DFT results

HSE06 run on 4H-silicon carbide, complex of a C-on-Si antisite and Ga on the Si site, 4H polytype, charge 0, spin 1/2, on the hexagonal site of Si and the quasi-cubic site of Si, about Cs symmetry, nucleus: C with 4 Si at 1.89 Å, 6.3 Å from the atom with the most spin, mean of 2 alike finished: principal ¹³C hyperfine value (smallest in size) = 0.23 MHz, principal ¹³C hyperfine value (middle in size) = 0.25 MHz, principal ¹³C hyperfine value (largest in size) = 9.47 MHz, core-polarization part of the isotropic ¹³C hyperfine coupling = -3.44 MHz
HSE06 run on cubic diamond (carbon), substitutional Co impurity, charge 0, spin 1/2, about C2v symmetry, nucleus: C with 4 C at 1.52 to 1.56 Å, 2.48 Å from the atom with the most spin, mean of 4 alike finished: principal ¹³C hyperfine value (smallest in size) = -6.72 MHz, principal ¹³C hyperfine value (middle in size) = -8.14 MHz, principal ¹³C hyperfine value (largest in size) = -8.75 MHz, core-polarization part of the isotropic ¹³C hyperfine coupling = 0.92 MHz